Simulation summary

| Crystal | Symmetry | System | Theory | n-type Seebeck coefficient S (10¹⁹ cm⁻³, 300 K, AMSET) [μV/K] | (S²σ)_max (n-type, T = 300 K, AMSET) [μW/(cm K²)] | AMSET power factor at 300 K and optimal electron doping along the most favourable axis [μW/(cm K²)] | AMSET n-type PF_best/PF_worst at 300 K and the optimal doping for the best axis | Peak dimensionless figure of merit for electron carriers at 300 K with an assumed phonon thermal conductivity κ_ph |
|---|---|---|---|---|---|---|---|---|
| Al2Sb6Sr5 | Pbam | temperature: 300, bands: hse06, carriers: electrons, doping: 19 | AMSET without the carriers' screening of phonons (r²SCAN's bands fitted to HSE06's, with spin-orbit coupling) | -250 | 8.4 | 12.5 | 39.2 | 0.22 |